{"compound": "clean ruthenium (0001) surface", "system": "reaction [C4H9S]* + CoCp2 → C5H5* + [C4H9S]Co(C5H5) (CoCp2 = bis(cyclopentadienyl)cobalt) at a full inhibitor layer of butanethiol (bound by BuSH → C4H9S* + ½ H2; 5.7 per nm²), 1.57 nm² cell, gas at 10 Pa", "method": "transition-state theory on optB88-vdW//r2SCAN+rVV10", "remark": "not checked against measurements; from a constrained structure, not a true saddle; with estimated vibrations", "lg(k/s⁻¹) for the reaction starting from the adsorbed state, 250 °C": -47.2}
{"compound": "amorphous HfO2 with 6.7 OH/nm²", "system": "HfCl4 adsorbed on a full inhibitor layer of isopropanol (bound by iPrOH + OH* → C3H7O* + H2O; 5.0 per nm²), 1.19 nm² cell", "method": "rev-vdW-DF2//r2SCAN+rVV10", "remark": "not checked against measurements; one patch of a glass that a learned potential made", "molecular adsorption energy (negative if bound) [eV]": -0.40}